Simulation summary

## h-BN, complex formed by a silicon atom occupying a boron lattice site and antisite boron on the nitrogen sublattice, at the measured lattice, charge -1, atom: B with 2 B at 1.60 Å and 1 Si at 1.75 Å, part of the defect
r2SCAN meta-GGA results
ground-state q_Bader(B): -0.41 e
Δq_Bader(B) relative to the pristine bulk: -2.63 e